| Crystal | Symmetry | Method | Electrical resistivity at 300 K [μΩ·cm] |
|---|---|---|---|
| BaInPtSn<sub>2</sub> | Imm2, #44 | r2SCAN meta-GGA | 33 |
| AsLa<sub>2</sub>Se | R-3m, #166 | r2SCAN meta-GGA | 19 |